Formula  Space group  System  Theory  Remark  Result
trigonal selenium  -  (10-10) in-plane biaxial strain of -2.25%  PET-OMat-S+D3(BJ) (machine-learned potential)  -  E_strained − E_unstrained 3.329 meV atom⁻¹; mean in-plane normal stress in the tension-positive convention -0.962 GPa
Na2YSbS4  P2/m  -  DD-r²SCANH  -  calculated smallest valence-to-conduction band gap at the same k-point 2.666 eV
ZrInSeS  R3m  -  DFT-r2SCAN  -  DOS within ~0.2 eV of E_F 0.471 states/eV per atom; mean Fermi speed 4.609 10⁵ m/s; free-carrier plasma energy averaged over all directions 3.503 eV; ω_p (basal plane) 4.099 eV; free-carrier plasma energy in the c direction 1.791 eV; direction-averaged ρλ 19.97 10⁻¹⁶ Ω m²
NbRhCu4  F-43m  -  MACE-MPA-0 (machine-learned potential)  -  ΔE_f -0.10 eV atom⁻¹
Al3BP4  Amm2  -  DFT-r2SCAN  -  unit-cell edge length a 3.700 Å; lattice parameter b 7.448 Å; unit-cell edge length c 10.61 Å; calculated density 2.450 g/cm³; ⟨d_NN⟩ 2.187 Å
CoPt3O6  Cmmm  4 GPa  DFT-r2SCAN  not the ground state  calculated E_g 0.43 eV
Rb3NbSe4  I-43m  -  DFT-HSE06  -  electron effective mass m* 0.90 m₀
rock-salt SnSb  Fm-3m  -  DFT-PBEsol  -  ΔE_f -0.03 eV atom⁻¹
SrAu2InSn  Imm2  -  DFT-PBEsol  -  softest optical mode frequency at q = 0 (negative if unstable) 32.74 1/cm
In2Al3N5  R3m  -  DFT-PBEsol  -  mean atomic volume 12.4 Å³/atom
YGe2NbO8  I-4  -  DFT-PBEsol  -  mean atomic volume 10.5 Å³/atom
CaZn2In  Fm-3m  -  DFT-HSE06  -  calculated E_g 0.00 eV